Computed values

ordered Si0.5Ge0.25Sn0.25 (space group Fmm2) by PET-OMat-S (machine-learned potential) => atomic volume 26.1 Å3/atom
Ag3Pd (space group Pm-3m) by PET-OMAD-S (machine-learned potential) (remark: without LO-TO splitting) => highest Γ-point phonon frequency 190 1/cm
trigonal elemental selenium (space group P3_121), +4.5% biaxial strain in the (0001) plane by r²SCAN+rVV10 => energy difference ΔE with respect to the unstrained lattice 5.448 meV per atom, mean in-plane stress σ∥ (positive = tensile) 0.757 GPa
ordered Ta0.5Nb0.5WMo4 (space group P-1), +1.2% biaxial strain in the (100) plane by HSE06 hybrid DFT (remark: doubtful) => energy difference ΔE with respect to the unstrained lattice 6.500 meV per atom
CsSnGaF6 (space group P1), -3.6% uniaxial strain along [001], other dimensions held by PET-MAD-S 1.6+D3(BJ) (machine-learned potential) => energy difference ΔE with respect to the unstrained lattice 1.539 meV per atom, tension-positive uniaxial stress -0.808 GPa
ScTiZr6Cu4 (space group I4mm) by DFT (PBEsol) (remark: without LO-TO splitting) => highest Γ-point phonon frequency 250 1/cm
PbAg2SiS3Se (space group P1) by r²SCAN+SOC => formation enthalpy -0.49 eV/atom
inverse perovskite Ca3SnO, -3% uniaxial strain along [111] by CHGNet 0.3.0 (machine-learned potential) => lowest zone-centre optic mode frequency (negative when imaginary) -193.0 1/cm
PbMgO2 (space group Pnma), at 8 GPa by PET-OMat-S+D3(BJ) (machine-learned potential) (remark: doubtful: it relaxed to a cell whose proportions differ from the given one's by over 8%) => atomic volume 13.0 Å3/atom
Mo3Pd (space group Pm-3n) by DFT-LDA => theoretical energy gap 0.00 eV
niobium gallium carbide MAX phase (space group P6_3/mmc) by DFT (PBEsol) => ab-plane electron-phonon resistivity at 300 K 16.74 μΩ cm, phonon-limited resistivity along the c axis at 300 K 41.16 μΩ cm, electron-phonon coupling parameter 0.384, electron mean free path (EMFP) at 300 K 6.621 nm
KBrCl2 (space group P6_3/mmc), on the lattice of RbBrCl2 by DFT (PBEsol) => lowest zone-centre optic mode frequency (negative when imaginary) 16.84 1/cm, relative permittivity εr (electronic contribution, averaged over directions) 2.449, static refractive index n(0) averaged over directions 1.565, double refraction (ne − no) 0.518